one adsorbed Cl atom on the bare (110) surface of RuO2 was studied in rev-vdW-DF2, where its d(ad–Ru), shortest, most stable site equals 2.29 Å, its adatom height at the lowest-energy site, relative to the outermost atom of the clean surface equals 1.11 Å, its QTAIM (Bader) charge at the minimum-energy site equals -0.42 e and its magnitude of the Hirshfeld atomic spin population N↑ − N↓ of the adatom at the minimum-energy site equals 0.01 μ_B.
Within r²SCAN+rVV10, a single Au adatom on 1.5% biaxially tensile-strained Ru(0001) (remark: the program warned about an electronic state) is found to have a d(ad–Ru), shortest, most stable site of 2.68 Å, an adatom height at the lowest-energy site, relative to the outermost atom of the clean surface of 2.15 Å, a QTAIM (Bader) charge at the minimum-energy site of -0.28 e, a magnitude of the Hirshfeld atomic spin population N↑ − N↓ of the adatom at the minimum-energy site of 0.00 μ_B and an energy cost of moving from the fcc to the hcp hollow of -0.028 eV.
a single Os adatom on bare RuAl(110) was studied in rev-vdW-DF2, where its d(ad–Ru), shortest, most stable site equals 2.32 Å, its adatom height at the lowest-energy site, relative to the outermost atom of the clean surface equals 1.59 Å, its QTAIM (Bader) charge at the minimum-energy site equals -0.85 e and its magnitude of the Hirshfeld atomic spin population N↑ − N↓ of the adatom at the minimum-energy site equals 0.00 μ_B.